{"formula": "In2BPAs2", "sg": "Imm2", "xc": "DFT (LDA)", "D(E) averaged from about 0.2 eV below to about 0.2 eV above EF [states/eV per atom]": 0.073}
{"formula": "Cu2HgPbSe2Te2", "sg": "No. 5", "xc": "DFT-PBEsol", "D(E) averaged from about 0.2 eV below to about 0.2 eV above EF [states/eV per atom]": 0.267}
{"formula": "cubic triniobium tin", "xc": "MS-PBEl", "D(E) averaged from about 0.2 eV below to about 0.2 eV above EF [states/eV per atom]": 1.414}
{"formula": "VNb2Mo4", "sg": "No. 160", "xc": "DFT-r2SCAN", "D(E) averaged from about 0.2 eV below to about 0.2 eV above EF [states/eV per atom]": 0.895}